Crystal & Symmetry & Functional & Remark & Energy of mixing from SrCaGe2N2 and SrCaSi2N2 in the P21/m structure [meV/atom] \\
\hline
Sr2Ca2Si3GeN4 & Pm & N12 & doubtful: the cell and its end members may not have kept one structure & 19.13 \\